{"compound": "electron attachment to an isolated InCl2(OSiH3) molecule with dissociation into neutral InCl2 and the SiH3O⁻ anion", "method": "CCSD(T)//ωB97X-D3(BJ)", "remark": "not checked against measurements", "thermochemical threshold at 0 K [eV]": 0.54}
{"compound": "monoclinic HfO2", "space_group": "P21/c", "system": "Mn on Hf's site, charge +2, spin 5/2, about C1 symmetry, nucleus: O with 1 Mn at 1.88 Å and 3 Hf at 2.18 to 2.31 Å, 1.88 Å from the atom with the most spin", "method": "r2SCAN on HSE06 geometries", "remark": "in a test radical the isotropic part was over 25% off the all-electron value", "¹⁷O A_iso [MHz]": 0.42, "oxygen-17 anisotropic hyperfine constant b, defined by A∥ = a + 2b [MHz]": 2.00}
{"compound": "V_O in amorphous In-Ga-O (In:Ga = 1:5 at. ratio)", "system": "180-atom model no. 1", "method": "HSE06 (relaxed in HSE06)", "remark": "a learned potential made the glass; not checked against measurements", "long-range diffusion barrier relative to the most stable site, q = +2 [eV]": 1.66}
{"compound": "low-density a-InGaZnO4 (ρ = 5.24 g/cm³)", "system": "Zn atom (bonded to 4 O at 1.96 to 2.08 Å), quenched structure 2, no defects", "method": "HSE06 on r2SCAN geometries", "remark": "such values missed their lab check; a learned potential made the glass", "⁶⁷Zn quadrupolar coupling constant C_Q [MHz]": 26.0}
{"compound": "reaction TaCl5(g) + e⁻ → TaCl4⁺(g) + Cl(g) + 2e⁻", "method": "B2GP-PLYP-D3(BJ)//ωB97X-D3(BJ)", "remark": "not checked against measurements", "thermochemical threshold at 0 K [eV]": 10.75}
{"compound": "aqueous cleavage of the Ge-O bond of Ge(OH)3-OSiH3 (a cluster model of SiGe's oxide) by HF2⁻ with NH4⁺", "system": "reactants plus 3 explicit H2O, preformed etchant complex conc. 1 M, associative mechanism", "method": "r2SCAN-D4/SMD//B3LYP-D4", "remark": "this method missed its lab check; the vibrations don't confirm a saddle", "activation free energy at 25 °C (largest rise from the reactants or any earlier minimum) [kJ/mol]": 24.1, "log10(k_Eyring/s⁻¹) per bond at 25 °C with 1 mol/L pre-associated etchant": 8.6}
{"compound": "supported Ru cluster of 5 atoms on α-SiO2(101) (cristobalite) with 4.9 single SiOH/nm²", "method": "r2SCAN+rVV10", "remark": "this method missed its lab check; reactions weren't searched for, so a lower one may exist", "energy difference E(surface bonds broken) − E(lowest intact form) [eV]": -1.31}
{"compound": "AlF2/Mo(111) adsorption system", "method": "r2SCAN+rVV10//rev-vdW-DF2", "remark": "the same calculation in rev-vdW-DF2 missed its lab check", "ΔE_f (vs. Al(s), HF(g), H2(g)) [eV]": -5.33}